Calculated properties

PdAs2 (space group Pnnm) by vdW-DF2 -> formation energy per atom -0.2 eV per atom
TaAlRu4 (space group F-43m) by RPA@r²SCAN -> formation energy per atom 0.0 eV per atom
ScTaC2 (space group R3m, #160) by DFT (PBEsol) -> formation energy per atom -0.4 eV per atom
Rb2TiCl4Br2 (space group I4/mmm, #139) by PET-MAD-S 1.6+D3(BJ) (machine-learned potential) -> formation energy per atom -2.1 eV per atom